Within r2SCAN+rVV10, CsRb2Br3 (space group P-3m1) is found to have an in-plane (ab) hole effective mass of 3.3 m0 and a hole effective mass along [001] of 3.9 m0. BaAu3Sn (space group P4/nmm) was studied in r²SCAN, where its lightness (L*) equals 76, its color coordinate a* equals 3, its b* (CIELAB color) equals 3 and its colour coordinate C* (CIELAB) equals 4. Cu2Si (space group Immm, No. 71) was studied in r²SCAN, where its shear modulus of elasticity equals 51.1 GPa, its elastic modulus equals 138 GPa, its transverse contraction ratio equals 0.35, its mass per unit volume equals 7.20 g/cm³, its bulk modulus (K) equals 147 GPa and its universal elastic anisotropy index equals 1.3. Sn3AuSe4 (space group I4/mmm, No. 139) was studied in r2SCAN+rVV10, where its ħω_p (intraband, unscreened) equals 3.90 eV, its smallest eigenvalue of the unscreened plasma frequency tensor equals 3.78 eV, its lowest plasmon energy ħω_pl equals 15.97 eV, its αs (opaque sample) equals 42 %, its luminous transmittance of a 10 nm thick film equals 14 % and its hyperbolic spectral bandwidth Δ(ħω) equals 0.00 eV. RhCuNa2O4 (space group P2/m, No. 10) was studied in r²SCAN, where its elastic constant C46 equals 4.9 GPa. Within r2SCAN+rVV10, C12H8Cl2N2Pb (space group C2/c) is found to have an elastic constant C11 of 16.2 GPa, an elastic constant C12 of 6.4 GPa, an elastic constant C13 of 12.3 GPa, an elastic constant C22 of 27.1 GPa, an elastic constant C23 of 12.1 GPa and an elastic constant C33 of 22.4 GPa. Ni14WTi (space group P4/mmm, No. 123) was studied in r²SCAN, where its E_form equals -0.10 eV/atom. Within r2SCAN+rVV10, PaHCl6 (space group P-1, No. 2) is found to have a distance to the convex hull of 29 meV per atom, a cohesive energy Ec of 3.88 eV/atom, a mass per unit volume of 3.51 g/cm³ and a formation energy with SOC of -1.758 eV/atom. Within r²SCAN, Pt2PdNi2 (space group C2/m, No. 12) is found to have a calculated energy band gap of 0.00 eV. Sc4TeSe3 (space group Pmmm) was studied in r²SCAN, where its total DOS at the Fermi energy calculated with SOC equals 0.61 per eV per atom. MoNi12Ge3 (space group P4/mmm) was studied in r²SCAN, where its Ge 4p electron count per atom (filled states) equals 3.1 and its Ge 4p-band center vs. EF (occupied states) equals -5.13 eV. Within r2SCAN+rVV10, C17H13NO3 (space group P-1) is found to have an average QTAIM charge of C of 0.24 e, an average QTAIM charge of H of 0.07 e, an average QTAIM charge of O of -1.19 e and an average QTAIM charge of N of -1.33 e. Within r2SCAN+rVV10, LiRbSe (space group P4/nmm, No. 129) is found to have a Vzz at the Rb nucleus of 0.73 ×10²¹ V/m², an asymmetry parameter of the electric field gradient at Rb of 0.00, an unsigned quadrupole coupling constant (QCC) of Rb of 2.36 MHz, a position of the highest-frequency peak in the rubidium NQR spectrum of 1.18 MHz, a Vzz at the Li nucleus of 0.076 ×10²¹ V/m² and an asymmetry parameter of the electric field gradient at Li of 0.00. Within r²SCAN, Al8ScLa3 (space group R3m, No. 160) is found to have an ε2 at 3 eV excluding the intraband (Drude) term of 17 and an ε2 at 5 eV excluding the intraband (Drude) term of 7.7. Sc2MgRuC (space group P4/mmm) was studied in r²SCAN, where its compression modulus equals 126 GPa. AlYBa2S5 (space group Cmc21, No. 36) was studied in HSE06, where its calculated smallest valence-to-conduction band separation at the same k-point equals 3.17 eV and its calculated band-gap energy (incl. SOC) equals 3.00 eV. Rh2Mg (space group Cm, No. 8) was studied in r²SCAN, where its ħω_p (intraband, unscreened) equals 4.51 eV, its smallest eigenvalue of the unscreened plasma frequency tensor equals 2.95 eV, its lowest plasmon energy ħω_pl equals 22.70 eV, its negative of the ratio of the real to the imaginary part of the permittivity at 633 nm equals 0.50, its αs (opaque sample) equals 29 % and its luminous transmittance of a 10 nm thick film equals 18 %. Within r²SCAN, In2Y (space group Imma, No. 74) is found to have a partial DOS of Y 4d states at EF per eV and Y atom of 1.10, a partial DOS of In 5s states at EF per eV and In atom of 0.033 and a partial DOS of In 5p states at EF per eV and In atom of 0.25. Within HSE06, Sr2CoCmO6 (space group P-1, No. 2) is found to have a magnitude of the largest Cm magnetic moment within an atomic sphere of 5.32 Bohr magnetons, a largest absolute integrated magnetization in any Co atomic sphere of 2.85 Bohr magnetons and a largest absolute integrated magnetization in any O atomic sphere of 0.15 Bohr magnetons. Within r²SCAN, Zn2RhNi (space group P4/mmm, No. 123) is found to have an average atomic basin volume of nickel from Bader analysis of 12.3 Å3, an average atomic basin volume of rhodium from Bader analysis of 16.1 Å3 and an average atomic basin volume of zinc from Bader analysis of 10.8 Å3. Within r2SCAN+rVV10, C20H14CdO10 (space group P-1, No. 2) is found to have a Pugh ratio (K/G) of 2.42, a speed of sound (longitudinal) of 4.04 km s⁻¹, a shear wave velocity of 2.09 km s⁻¹, a mean sound velocity vm of 2.34 km s⁻¹, a θD of 328 K and a glass limit of κ_lat of 1.0 W m⁻¹ K⁻¹. Within r2SCAN+rVV10, ScCd2NaCl8 (space group P2/m, No. 10) is found to have an E_form of -1.88 eV/atom. Ir2Mn (space group Pnma, No. 62) was studied in r²SCAN (remark: metallic, and in good metals electrons carry most of the heat), where its Pugh ratio (K/G) equals 1.92, its speed of sound (longitudinal) equals 4.91 km s⁻¹, its shear wave velocity equals 2.72 km s⁻¹, its mean sound velocity vm equals 3.03 km s⁻¹, its θD equals 376 K and its glass limit of κ_lat equals 1.0 W m⁻¹ K⁻¹. Within r²SCAN, Au7Ba2Sb (space group P-4m2, No. 115) is found to have a volume per atom of 24.8 A^3/atom. IrSc2Y (space group Cmcm, No. 63) was studied in r²SCAN, where its partial DOS of Y 4d states at EF per eV and Y atom equals 1.28, its partial DOS of Sc 3d states at EF per eV and Sc atom equals 1.14 and its partial DOS of Ir 5d states at EF per eV and Ir atom equals 0.20. Al2Zn2Cu5 (space group C2/m, No. 12) was studied in r²SCAN, where its dNN(Cu–Al) equals 2.53 Å, its dNN(Cu–Cu) equals 2.53 Å and its dNN(Cu–Zn) equals 2.54 Å. Within r2SCAN+rVV10, NbTaCuS4 (space group P3m1, No. 156) (remark: metallic, and in good metals electrons carry most of the heat) is found to have a Pugh ratio (K/G) of 2.06, a speed of sound (longitudinal) of 4.33 km s⁻¹, a shear wave velocity of 2.35 km s⁻¹, a mean sound velocity vm of 2.63 km s⁻¹, a θD of 300 K and a glass limit of κ_lat of 0.74 W m⁻¹ K⁻¹. Within r²SCAN, AlZrRu2 (space group P4/mmm, No. 123) is found to have a plasma frequency of 5.11 eV, an rms band velocity at the Fermi level of 5.79 ×10⁵ m/s, a ρ0 × λ of 11.6 ×10⁻¹⁶ Ω m², a minimum plasma energy ħω_p of 5.03 eV, a ħω_p (max) of 5.15 eV and a ρλ product along the best axis of 9.99 ×10⁻¹⁶ Ω m². MgPd2Ag2 (space group C2/m) was studied in r²SCAN, where its lightness (L*) equals 78, its color coordinate a* equals 2, its b* (CIELAB color) equals 3 and its colour coordinate C* (CIELAB) equals 4. Rb2Sn(IO3)6 (space group R-3) was studied in r²SCAN, where its first-order pressure coefficient of the electronic gap equals -67.3 meV/GPa, its calculated slope of Eg versus the natural logarithm of volume equals 1.82 eV and its bulk modulus (K) equals 27.1 GPa. Within r2SCAN + SOC, AlZn2AgSe4 (space group I-42m, No. 121) is found to have a valence-band ΔSO of 0.25 eV, a VB spin splitting of 12 meV, a valence-band spin-splitting coefficient α of 0.25 eV Å and a spin splitting of the conduction band of 0.00 meV. RhNiY6 (space group Pmc21, No. 26) was studied in r²SCAN, where its Vzz at the Ni nucleus equals 6.26 ×10²¹ V/m², its asymmetry parameter of the electric field gradient at Ni equals 0.45, its unsigned quadrupole coupling constant (QCC) of Ni equals 24.5 MHz, its position of the highest-frequency peak in the nickel NQR spectrum equals 12.7 MHz, its Vzz at the Rh nucleus equals 11.9 ×10²¹ V/m² and its asymmetry parameter of the electric field gradient at Rh equals 0.54.